formula & symmetry & system & theory & remark & result \\
\hline
Ag$_{3}$Pd$_{3}$Cd$_{2}$ & Fmmm & - & r²SCAN & - & density of states within about 0.4 eV of the Fermi energy 0.241 states/eV per atom \\
Sr$_{2}$Ir$_{2}$InSi & P4mm & Ba$_{\mathrm{Sr}}$ defect (9-fold site), 1 out of 8 & GGA-PBEsol & - & density of states within about 0.4 eV of the Fermi energy 0.470 states/eV per atom \\
Ta$_{4}$NiP & P4/mcc & - & GGA-PBEsol & - & density of states within about 0.4 eV of the Fermi energy 0.728 states/eV per atom \\
ordered InSbSe$_{0.5}$Te$_{2.5}$ & Cm & - & SOGGA & - & density of states within about 0.4 eV of the Fermi energy 0.211 states/eV per atom \\
TiV$_{3}$O$_{8}$ & C222 & - & HLE17 & - & density of states within about 0.4 eV of the Fermi energy 0.371 states/eV per atom; spin polarization near the Fermi level 100 %; largest local spin magnetic moment μ$_{spin}$ 1.320 Bohr magnetons \\
Ti$_{2}$RuZn & P4/mmm & H$_{\mathrm{i}}^{0}$ defect, supercell size: 32 atoms & optB88-vdW & - & density of states within about 0.4 eV of the Fermi energy 0.620 states/eV per atom \\
NbPtS$_{3}$Se & Pm & V$_{\mathrm{Pt}}^{0}$ defect, supercell size: 24 atoms & r2SCAN+D3(BJ) & - & density of states within about 0.4 eV of the Fermi energy 0.104 states/eV per atom \\
L12 PtNi3 & Pm-3m & Au substituting for Ni, 1 in 24 & HSE12s & doubtful: the cell isn't fully relaxed & density of states within about 0.4 eV of the Fermi energy 0.273 states/eV per atom; spin polarization near the Fermi level -41.45 %; total spin magnetic moment of the cell 27.38 Bohr magnetons; largest local spin magnetic moment μ$_{spin}$ 1.410 Bohr magnetons \\